Simulation summary

At the r²SCAN level, one Cl atom replacing one O atom in amorphous In-Ga-Zn oxide (In:Ga:Zn atomic ratio 2:1:2) (O site, original bond lengths 1.82 Å (Ga) and 2.17, 2.27, 2.31 Å (In)) (remark: a learned potential made the glass; not checked against measurements; one site in one model) shows an incorporation energy of ½Cl₂ into the O vacancy (initial charge +2, final charge +1, Fermi energy at the CBM, negative if exothermic) of -1.55 eV.

At the r²SCAN level, Bi diffusion along the coincidence interface of Rh(111) with O-terminated α-quartz SiO2(0001) (matched at 13:4 surface cells, rotated by 13.9°, SiO2 strained by -1.5% and -1.5%) (remark: this method missed its lab check; an idealized interface) shows a sum of migration energy along [1̄01] and any defect formation energy of 2.61 eV and a sum of migration energy along [12̄1] and any defect formation energy of 2.61 eV.

According to rev-vdW-DF2, SiHCl* dissociation to SiCl* and H* on Mo/Si-terminated t-MoSi₂(110) (remark: this method missed its lab check; no saddle was found on the path; the top lies below the separated reactants or products) has an energy barrier of the proposed pathway from the adsorbed reactant of 0.04 eV.

At the r2SCAN+rVV10 level, a surface O atom (bonded to H and Hf, and to Hf of the adsorbate; accepting an H bond from O; 0.3 Å below the adsorbate-free surface's top heavy atom) beside intact adsorbed Hf(NMe2)4 on hydroxyl-terminated monoclinic HfO₂ (1̄11) (terminal OH: 2.3 nm⁻², bridging OH: 2.3 nm⁻², H₂O: 2.3 nm⁻²) (surface coverage 0.76 nm⁻²) (remark: at best metastable, as a reacted form is lower; a bond of the surface opens) shows a d_O-H of 0.97 angstrom, a d_O-Hf of 2.17 angstrom, a distance from surface O to the bonded Hf atom of the adsorbate of 2.34 angstrom and a d(H···A) of the H-bond accepted from O of 1.72 angstrom.

At the r²SCAN level, Hf migration by the interstitial mechanism in WN in Pm-3m shows a QTAIM (Bader) net atomic charge of Hf at the saddle point of 1.92 e, a transition-state hafnium magnetic moment of 0.01 μ_B, a V_rel (saddle point) of 16.7 Å³ and a d_min(Hf-N) at the TS of 2.12 angstrom.

According to DD-PBE0 on HSE06 geometries, interstitial Au in wurtzite GaN in P63mc (charge +2, spin 1/2, about Cs symmetry, nucleus: Ga with 4 N at 1.90 to 2.01 Å and 1 Ga at 2.73 Å, 5.69 Å from the atom with the most spin) has an atomic spin population (Voronoi partitioning) of 0.000 electrons.

At the rev-vdW-DF2 level, a single Na adatom on monolayer MoS2 (remark: the same calculation in r2SCAN+rVV10 missed its lab check on metal adatoms) shows a ΔE_ads from the free atom (negative = exothermic) of -1.140 eV.

At the RPBE//rev-vdW-DF2 level, the surface reaction SiH₃Cl* → SiH₂Cl* + H* on silicon-terminated NbSi₂(101̄2) precovered with 7.8 CH₃/nm² (simulation cell of 1.53 nm² in the surface plane) (remark: the surface itself rearranges; the layer rearranges into a higher form than its reference, and a lower one may exist; may include a further rebuilding of the surface) shows a reverse activation energy relative to the separately adsorbed products of 0.55 eV and a difference in gas-referenced transition-state energy between the covered and clean surfaces (covered − clean) of 0.89 eV.

At the HSE06 ΔSCF level, a Hf atom (bonded to 5 O at 1.94 to 2.16 Å; 2.3 Å from the defect's centre; 1.0 Å into the orthorhombic Hf0.5Zr0.5O2 from the interface) at an O vacancy (charge +2; 0.6 Å into the amorphous SiO2 from the interface) in a stack of o-Hf₀.₅Zr₀.₅O₂(100) on a-SiO₂ (remark: atoms' shifts narrowly missed their lab check; one small model of the interface; the alloy is an ordered stand-in; includes a wider rearrangement of the stack; atoms move off their sites; the frozen core made Hf's shifts 21% too large in test molecules) shows a ΔEB(Hf 4f) relative to the mean defect-free o-Hf₀.₅Zr₀.₅O₂ line of 0.69 eV.

According to rev-vdW-DF2, Hf(NH₃)Br* → HfBr* + NH₃* on Hf/N-terminated HfN(100) (remark: this method puts whole depositions too far uphill) has a reaction energy for separately adsorbed reactants and products of 0.08 eV.

According to PBE0-D3(BJ)/SMD//B3LYP-D4, the aqueous reaction HF + SiF3(C(SiH3)3) → SiF4 + SiH3(CH(SiH3)2) (pure water as a continuum only, non-dissociated solutes at 1 mol/L) (remark: checked against only a few measurements; the continuum hydrates HF too weakly) has a change in Gibbs energy on reaction at 25 °C of -88.4 kJ/mol.

According to RPBE//rev-vdW-DF2, the loss of one H atom from adsorbed CH₃CH(CH₃)OH to the Pt(111) surface, leaving CH₃CH(CH₃)O* and H* has a transition-state energy referenced to the vapor-phase reactant of 1.13 eV.